Calculated properties

Within HSE06-D3//r²SCAN+rVV10, SiMe3(NMe2) adsorbed on AlN(0001), with NH2 on three in four of the top Al atoms and NH3 on the rest (non-dissociative adsorption, θ = 1.00 nm⁻²) (remark: not checked against measurements; the slab has an unscreened polarization field) is found to have an adsorption energy E_ads (negative = exothermic) of -0.64 eV.

Within LAK on r²SCAN geometries, an O atom (bonded to 2 Ga and 2 Zn; to 1 In, 1 Ga and 1 Zn without the defect; 3.38 Å from the defect) at interstitial H (charge -1; as a hydroxyl; nearest metals Zn at 2.4 Å, Zn at 2.4 Å, Zn at 2.5 Å, In at 2.7 Å and Ga at 2.8 Å) in InGaZnO₄ in the amorphous phase (remark: such values missed their lab check; a learned potential made the glass; metals trap two of the electrons, and in HSE06 such forms are almost never as stable as charge +1; includes a lasting rearrangement of the glass) is found to have a nuclear quadrupole coupling constant C_Q of ¹⁷O of -4.13 MHz.

Within r²SCAN, an O atom (bonded to 1 In and 3 Ga; 3.89 Å from the defect) at interstitial H (charge +1; as a hydroxyl; nearest metals Ga at 2.4 Å, Ga at 2.6 Å, In at 2.7 Å, Ga at 2.9 Å and Ga at 3.6 Å) in amorphous In-Ga oxide (In:Ga = 1:5) (remark: not checked against measurements; a learned potential made the glass; without the cell's charged background, about 0.2 eV higher per unit of positive charge; with the core hole its sign may differ) is found to have an initial-state O 1s core-level shift (CLS) from the mean O binding energy in the defect-free film of -0.24 eV and a change in the atom's initial-state O 1s binding energy on introducing the defect of 0.11 eV.

Within B2GP-PLYP-D3(BJ)//ωB97X-D3(BJ), the gas-phase ion-pair formation e⁻ + SiH2(NiPr2) → SiH(NiPr2)⁺ + H⁻ + e⁻ (remark: not checked against measurements) is found to have a thermochemical threshold Eth(0 K) of 9.19 eV.

Within r²SCAN + Boltzmann transport with a constant mean free path, La₇Os₄C₉ [C2/m, no. 12] (r2SCAN-relaxed structure, b < c < a) (remark: this method missed its lab check) is found to have an ordinary Hall effect (OHE) coefficient averaged over orientations at 295 K (weak field, negative for electrons) of 9.47 ×10⁻¹⁰ m³/C.

Butanethiol adsorbed on bare amorphous HfO2 (1.19 nm² cell) was studied in ωB97M-V//r²SCAN+rVV10 (remark: not checked against measurements; one patch of a glass that a learned potential made), where its adsorption energy of the intact molecule, negative when bound equals -1.67 eV.

Within optB88-vdW//rev-vdW-DF2, Zn(C2H5)2 adsorbed on Ir(111) precovered with 15.5 Zn per nm² (1.03 nm² cell) (remark: the same calculation in rev-vdW-DF2 missed its lab check on clean surfaces) is found to have an E_ads (negative if bound) of -0.57 eV.

Within ωB97X-D3(BJ), the gas-phase reaction H2O + Si(NH2)(OSiH3)3 → NH3 + Si(OH)(OSiH3)3 (second reactant: a molecular model of an amino group on oxide; surface modeled: silicon oxynitride) is found to have a molar reaction entropy ΔrS at T = 298 K and p = 1 bar of 2.7 J/(mol K) and a ΔZPE of reaction of 2.7 kJ/mol.

an interstitial Cl atom beneath the Al₃Ta(110) surface with Al termination (1.4 Cl nm⁻², minimum-energy site for 2.15 Å ≤ depth ≤ 5 Å) was studied in r²SCAN+rVV10 on rescaled rev-vdW-DF2 geometries (remark: the same calculation in rev-vdW-DF2 missed its lab check on pure metals; metastable, as a structure with a displaced host atom lies over 1 eV lower), where its absorption energy E_abs of Cl referenced to HCl(g) − 1/2 H₂(g) (negative when exothermic) equals 5.85 eV and its relative energy vs. surface Cl equals 7.47 eV.

the product complex of the gas-phase reaction Al(CH3CH(CH3)O)(CH3)2 + Si(OCH3)(OSiH3)3 → Al(CH3CH(CH3)O)(CH3O)(CH3) + Si(CH3)(OSiH3)3 (singlet; second reactant: a molecular model of a methoxy group; surface modeled: silica) was studied in ωB97X-D3(BJ), where its entropy change from the isolated reactants at 298 K and 1 bar equals -260.2 J/(mol K), its Al···O separation in the additional bonding contact between the reactants equals 1.87 Å, its Mayer bond order of the additional Al–O bond between the two reactants equals 0.60, its O···Si separation in the additional bonding contact between the reactants equals 1.93 Å, its Mayer bond order of the additional O–Si bond between the two reactants equals 0.56 and its net Hirshfeld charge on the first reactant moiety equals 0.28 e.

Within rev-vdW-DF2, Si/Ti-terminated Ti₅Si₃(0001) with one Ti atom 3.8 Å below the surface replaced by C (C displaced from the lattice site after relaxation) (remark: this method missed its lab check on pure metals) is found to have an E_sub (C from CH₄(g) − 2 H₂(g), Ti to Ti(s)) of 5.01 eV.

Within r²SCAN, an O atom (bonded to 2 In and 1 Zn; 3.76 Å from the defect) at interstitial H (charge +1; as a hydroxyl; nearest metals In at 2.3 Å, Zn at 2.5 Å, In at 2.6 Å, In at 2.6 Å and In at 2.9 Å) in amorphous In-Zn mixed oxide with a molar In-to-Zn ratio of 1:1 (remark: not checked against measurements; a learned potential made the glass; without the cell's charged background, about 0.2 eV higher per unit of positive charge; with the core hole its sign may differ) is found to have an initial-state O 1s core-level shift (CLS) from the mean O binding energy in the defect-free film of 0.03 eV and a change in the atom's initial-state O 1s binding energy on introducing the defect of -0.03 eV.

The band of the skeletal bend at C bonded to three C and Hf (mixed with the skeletal bend at CH bonded to two C and Hf; one mode per cell) at the reacting site after the step O-H* + Hf(MeCp)2Me(OMe) → O-Hf(MeCp)2(OMe)* + CH4 on (0001)-oriented α-Al₂O₃ with a hydroxylated surface (15.3 bridging OH sites/nm²) (cell area 1.4 nm²) was studied in r²SCAN+rVV10 (remark: not checked against measurements; the product may have lower forms), where its IR intensity per cell with the field normal to the surface equals 0.7 km/mol.

Within r²SCAN-D4//ωB97X-D3(BJ), the gas-phase dissociative electron attachment e⁻ + Rh(OAc)2 → Rh(OAc)⁻ + OAc (remark: not checked against measurements; a ground state's spin is unsure) is found to have a thermochemical threshold Eth(0 K) of 2.95 eV.

Within ωB97M-V//ωB97X-D3(BJ), the gas-phase dissociative ionization e⁻ + GeCl3(StBu) → GeCl2(StBu) + Cl⁺ + 2 e⁻ (remark: not checked against measurements) is found to have a thermochemical threshold Eth(0 K) of 16.77 eV.

Within r²SCAN + T-matrix and Boltzmann transport, tungsten at the aluminum position (W_Al) in B3 aluminum phosphide (q = +1, S = 2/2, without phonon–carrier scattering, n_def = 1×10²⁰ cm⁻³) (remark: this method missed its lab check on dopants that give free carriers; the defect's scattering is probably a little low; leaves out scattering by the defect's spin or reorientation) is found to have an average inverse phonon lifetime due to defects at 1 THz of 1.6 ns⁻¹, an average inverse phonon lifetime due to defects at 1.5 THz of 14 ns⁻¹, an average inverse phonon lifetime due to defects at 2 THz of 150 ns⁻¹, an average inverse phonon lifetime due to defects at 3 THz of 150 ns⁻¹, an average inverse phonon lifetime due to defects at 4 THz of 86 ns⁻¹ and an average inverse phonon lifetime due to defects at 6 THz of 80 ns⁻¹.

Within RPBE//r²SCAN+rVV10, the reaction O-InMe2* + H2O → O-InMe(OH)* + CH4 (co-reactant's ligand exchange; following O-H* + InMe3 → O-InMe2* + CH4; the grafted In is bonded to one O and one OH of the surface) on hydroxylated rutile SnO₂(110) (4.7 terminal OH nm⁻², 4.7 bridging OH nm⁻²) (1.29 nm² surface cell) (remark: r2SCAN+rVV10 missed its lab check on barriers; a lower path may exist; sensitive to the slab's thickness) is found to have a surface reaction barrier from the adsorbed reactant, E_act of 1.23 eV, a relative energy of the transition state (zero = separated reactants) of 0.92 eV and an energy barrier of the reverse surface reaction, from adsorbed products of 1.75 eV.

the (111) ISF in fcc Ag₀.₅Pd₀.₅ solid solution with random site occupancy (no segregation) was studied in RPBE on r²SCAN geometries (remark: the same calculation in r2SCAN missed its lab check), where its stacking fault energy (SFE) equals 47.9 mJ/m².

the reaction Ru(acac)2(CO)2* → Ru(acac)(CO)2* + acac* on Ru(10-15) (acac: acetylacetonate) was studied in rev-vdW-DF2 (remark: DFT didn't follow the whole path), where its Ru-O bond length in the transition state (breaking bond) equals 2.29 Å, its modulus of the imaginary harmonic frequency of the transition structure on a rigid slab equals 31 cm⁻¹, its transition-state net Bader charge of the adsorbate equals -1.41 e and its change in forward activation energy on including zero-point energy equals 0.00 eV.

Within CCSD(T)//ωB97X-D3(BJ), the gas-phase dissociation AlMe(tBu) → AlMe + tBu (remark: not checked against measurements) is found to have a bond dissociation energy (BDE) at 0 K of 1.33 eV.

Within r²SCAN ΔSCF on r²SCAN+rVV10 geometries, a C atom (bonded to O and Mo, and to 2 Ru of the surface) of intact adsorbed Mo(CO)6 on pristine RuAl (110) facet (coverage = 1.00/nm2) (remark: not checked against measurements; at best metastable, as a reacted form is lower) is found to have a C 1s core-level shift (work function of the adsorbate-free surface added) with respect to C bound to O and Mo in gaseous molybdenum hexacarbonyl of -3.22 eV, an initial-state part of the C 1s shift (relative to C bonded to O and Mo in gaseous hexacarbonylmolybdenum, after adding the adsorbate-free surface's work function) of -0.10 eV and a final-state (screening) part of the C 1s shift (relative to C bonded to O and Mo in gaseous hexacarbonylmolybdenum, after adding the adsorbate-free surface's work function) of -3.12 eV.

the reaction SiF₃N(CH₃)₂(a) → SiF₂N(CH₃)₂(a) + F(a) on IrSi(011), Si termination, b < a < c axis convention was studied in rev-vdW-DF2 (remark: not checked against measurements), where its reaction energy E_rxn, non-interacting separate adsorbates equals -1.62 eV.

CF₃C(O)CC(O)O(ads) on Cu(111) was studied in rev-vdW-DF2, where its smallest bond length between O of the adsorbate and Cu of the surface equals 2.00 Å, its smallest bond length between C of the adsorbate and Cu of the surface equals 1.99 Å, its r_max(O–C), adsorbate-internal bonds equals 1.37 Å, its longest intra-adsorbate C-C bond length equals 1.54 Å and its r_max(C–F), adsorbate-internal bonds equals 1.36 Å.

Within HSE06, Na on Zn's site in zinc-blende ZnSe [F-43m] (remark: may be too deep; the host's gap may be too narrow; not checked against measurements) is found to have an ε(0/-1) − Ev of 0.31 eV and an Ec − ε(0/-1) of 2.11 eV. As measured, ZnSe (F-43m) has a defect level above the valence band of 102 meV (for Na, acceptor) and a defect level above the valence band of 124 meV, or 0.124 eV (for Na, acceptor, Zn site).

Within rev-vdW-DF2, the band of the symmetric N-H stretch of NH2 bonded to Si (4 modes per cell) at the reacting site after the step N-H* + HfCl4 → N-HfCl3* + HCl on α-cristobalite SiO2(101) with 4.9 NH2 per nm² (1.6 nm² cell) (remark: one of several forms of this termination; the product may have lower forms) is found to have an average length of the bonds undergoing the stretching vibration of 1.025 Å.

Within optB88-vdW//rev-vdW-DF2, BH₃* → BH₂* + H* on Mo(110) precovered with 23.2 B/nm² (surface cell area 1.12 nm²) (remark: not checked against measurements; an adsorbed state may be short-lived) is found to have a reaction energy E_rxn, non-interacting separate adsorbates of -0.36 eV.

A zinc substitutional (Zn_W) in bcc tungsten was studied in RPBE (remark: the same calculation in PBEsol missed its lab check), where its relaxation volume ΔV_rel equals -1.4 Å^3, its dE_f/dε for biaxial strain in the (110) plane, tension positive equals 29 meV/% and its strain coefficient of the formation energy for uniaxial stress along [100], tension positive equals 11 meV/%.

Within r²SCAN-D4//rev-vdW-DF2, solid W(C3H5N)(MeCN)Cl4 (C3H5N has SMILES C=CC[N-2]) (molecular crystal, space group P21, 2 formula units per primitive cell, an ordered model of a disordered crystal) (remark: the same calculation in rev-vdW-DF2 missed its lab check on differences between like compounds; a free molecule has an imaginary mode) is found to have a sublimation energy excluding zero-point and thermal contributions of 131.4 kJ/mol, a subl. enthalpy (298 K) of 127.2 kJ/mol and a D4 dispersion contribution to the static sublimation energy of 60.8 kJ/mol.

Within HSE06, P42/nmc Y:ZrO₂ (6.25% Y on the cation sublattice, 1.56% compensating V_O on the O sublattice, dopants filling adjacent (010) cation planes in sequence, indexed in the polar-phase cell) (variable-cell relaxation to zero stress, Zr₃₀Y₂O₆₃ supercell) (remark: not checked against measurements) is found to have a calculated energy gap (counting any defect levels) of 5.60 eV.

interstitial-type O defect near the boundary of non-crystalline HfO₂ on non-crystalline In₃GaZn₂O₈ (0.9 Å into the amorphous HfO2 from interface 1, bonded to 2 Hf + 1 O at charge +1, bonded to 1 Hf + 1 In + 1 Zn at charge -2) was studied in r²SCAN (remark: one site in one model; the same calculation in HSE06 missed its lab check), where its effective correlation energy U for defect charge q = +1 equals 1.15 eV, its effective correlation energy U for defect charge q = 0 equals 0.61 eV and its effective correlation energy U for defect charge q = -1 equals -0.36 eV.

As on C's site in 3C-SiC [F-43m] (charge +1) was studied in PBEsol, where its separation between the arsenic atom and each of its 4 nearest silicon atoms equals 2.19 Å and its As–Si stretching force constant for the 4 nearest Si neighbors equals 15.2 eV/Å².

Within r²SCAN+rVV10, monoclinic (P21/c) HfO2 with uncompensated vacancies on 1.56% of the O sites (clamped to the polar phase's (111) plane at +2% biaxial strain, in its own lowest orientation, Hf32O63 cell) is found to have a mean atomic charge of Hf from Bader analysis of 2.68 e and a mean atomic charge of O from Bader analysis of -1.36 e.